amorphous Ga2O3, 14 O atoms (those within 4 Å of the defect) at interstitial H (charge -1; as H on metal; nearest metals Ga at 1.6 Å, Ga at 2.0 Å, Ga at 2.7 Å, Ga at 2.9 Å and Ga at 2.9 Å) by r²SCAN (remark: not checked against measurements; a learned potential made the glass; usually not the lowest form at this charge; without the cell's charged background, about 0.2 eV higher per unit of positive charge) -> mean initial-state chemical shift in O 1s binding energy with respect to the same sites in the defect-free host -0.23 eV
amorphous In-Ga-Zn-O (In:Ga:Zn = 3:2:1), 16 O atoms (those within 4 Å of the defect) at an O vacancy holding two H (charge 0; as two H on metals; the missing O was bonded to 2 In and 1 Ga; nearest metals Ga at 2.0 Å, In at 2.0 Å, In at 2.2 Å, Ga at 3.2 Å and Ga at 3.4 Å) by r²SCAN (remark: not checked against measurements; a learned potential made the glass) -> mean initial-state chemical shift in O 1s binding energy with respect to the same sites in the defect-free host -0.07 eV
amorphous In-Ga-Zn-O (In:Ga:Zn = 2:3:1), 12 O atoms (those within 4 Å of the defect) at interstitial H (charge -1; as H on metal; nearest metals Ga at 1.5 Å, Ga at 2.4 Å, Ga at 2.8 Å, Ga at 3.1 Å and Ga at 3.3 Å) by r²SCAN (remark: not checked against measurements; a learned potential made the glass; usually not the lowest form at this charge; includes a lasting rearrangement of the glass; without the cell's charged background, about 0.2 eV higher per unit of positive charge) -> mean initial-state chemical shift in O 1s binding energy with respect to the same sites in the defect-free host -0.19 eV
amorphous In-Zn oxide (In:Zn = 1:2), 13 O atoms (those within 4 Å of the defect) at an O vacancy holding one H (charge +1; as H on metal; the missing O was bonded to 2 In and 2 Zn; nearest metals Zn at 2.0 Å, In at 2.1 Å, Zn at 2.1 Å, In at 2.5 Å and Zn at 2.9 Å) by r²SCAN (remark: not checked against measurements; a learned potential made the glass; without the cell's charged background, about 0.2 eV higher per unit of positive charge) -> mean initial-state chemical shift in O 1s binding energy with respect to the same sites in the defect-free host 0.04 eV
amorphous gallium-zinc oxide (1:2 Ga:Zn), 84 O atoms, pristine, quenched model 4 by r²SCAN (remark: not checked against measurements; a learned potential made the glass) -> average initial-state chemical shift in O 1s binding energy for the 20 atoms coordinated to 2 Ga and 1 Zn, with respect to the mean over all oxygen atoms 0.00 eV, average initial-state chemical shift in O 1s binding energy for the 5 atoms coordinated to 2 Ga and 2 Zn, with respect to the mean over all oxygen atoms 0.03 eV, mean O 1s core-level binding-energy shift in the initial-state approximation for the 4 sites bonded to 3 Ga, with respect to the mean of all O sites 0.29 eV, average initial-state chemical shift in O 1s binding energy for the 12 atoms coordinated to 1 Ga and 2 Zn, with respect to the mean over all oxygen atoms -0.19 eV, average initial-state chemical shift in O 1s binding energy for the 24 atoms coordinated to 1 Ga and 3 Zn, with respect to the mean over all oxygen atoms 0.09 eV, mean O 1s core-level binding-energy shift in the initial-state approximation for the 3 sites bonded to 3 Zn, with respect to the mean of all O sites -0.56 eV
amorphous In-Ga oxide (In:Ga = 1:2), 12 non-hydroxyl O atoms (those within 4 Å of the defect) at interstitial H (charge -1; as a hydroxyl; nearest metals Ga at 2.5 Å, Ga at 2.6 Å, In at 2.9 Å, In at 3.1 Å and Ga at 3.3 Å) by r²SCAN (remark: not checked against measurements; a learned potential made the glass; it may ionize in a larger cell; metals trap two of the electrons, and in HSE06 such forms are almost never as stable as charge +1; without the cell's charged background, about 0.2 eV higher per unit of positive charge) -> mean initial-state chemical shift in O 1s binding energy with respect to the same sites in the defect-free host 0.10 eV
amorphous gallium-zinc oxide (1:5 Ga:Zn), 12 non-hydroxyl O atoms (those within 4 Å of the defect) at interstitial H (charge +1; as a hydroxyl; nearest metals Zn at 2.4 Å, Zn at 2.4 Å, Zn at 2.5 Å, Zn at 2.6 Å and Zn at 2.8 Å) by r²SCAN (remark: not checked against measurements; a learned potential made the glass; includes a lasting rearrangement of the glass; without the cell's charged background, about 0.2 eV higher per unit of positive charge) -> mean initial-state chemical shift in O 1s binding energy with respect to the same sites in the defect-free host -0.10 eV